In the lab, unstrained MoSe2 (P63/mmc) shows a smallest direct gap of 1.42 eV (bulk). When 3R-molybdenum(IV) selenide (+1% uniaxial strain along [0001]) is calculated with LDA (VWN), the computed direct band gap is 1.574 eV.
When Ba2SrIn3Ge3H3 (space group R3) is calculated with DFT-PBEsol, the optical absorption threshold at 10 per micron is 1.201 eV, the reflectance at 589 nm is 50.81 %, the index of refraction at 589 nm is 4.573, the extinction coefficient at 589 nm is 2.475, the index of refraction at 193 nm is 0.792 and the extinction coefficient at 193 nm is 1.736.
We ran DFT-PBEsol on Al2WO6 (space group P-31m) and found that its hole effective mass m_h* harmonically averaged over directions is 0.804 m₀, its Hill-averaged shear modulus G_H is 172.4 GPa, its VRH-averaged elastic modulus E is 422.8 GPa, its stiffness matrix element C11 is 460.3 GPa and its stiffness matrix element C12 is 144.4 GPa.
We ran DFT-PBEsol on Co3CuAl3 (space group R3m) and found that its average DOS within approximately ±0.2 eV of the Fermi level is 0.727 states/eV per atom, its spin polarization near the Fermi level is -40.52 % and its highest spin magnetic moment among all atomic sites is 1.745 μ_B.